Task: estimate the PET-OMAD-S (machine-learned potential) result for HfZr3Pt4Ga2Bi2 [C2].
Answer: bulk modulus K 136 GPa

Q: What does GLLB-SC give for Be₄SbAsN₆ [Cm, #8]?
A: The me* is 0.42 m₀.

Q: What does PBEsol give for the In₅NP₃As (010) surface [Cm, #8] (film thickness 6.1 Å)?
A: The surface formation energy is 0.71 J m⁻².

Task: estimate the PBEsol result for the Au₄Cu₄Sn (001) surface [I4/m, #87] (film thickness 4.3 Å).
Answer: avg. NN distance rNN 2.525 Å, z_max − z_min of the slab's atomic positions 2.461 Å and shortest interatomic distance 2.406 Å

Task: estimate the HSE06 result for LiCa₂Y₃S₆ [C2/m, #12].
Answer: bulk modulus K 70 GPa

Q: What does HSE06 give for the CdZn₄SeTe₄ (112̄0) surface [R3m, #160] (film thickness 4.3 Å)?
A: The theoretical electronic band gap is 3.12 eV.

Q: What does LDA give for a neutral Ga monovacancy (next to 2 N) in Ga₅NAs₄ [Imm2, #44] (30 atoms per supercell, pure elements as reference) (remark: doubtful: it includes the strain energy of another functional's geometry)?
A: The E_form is 2.44 eV.

Task: estimate the r2SCAN+SOC result for a neutral native Rh interstitial in La₂RhGe [Amm2, #38] (24 atoms per supercell, pure elements as reference) (remark: doubtful: it includes the strain energy of another functional's geometry).
Answer: E_form 0.26 eV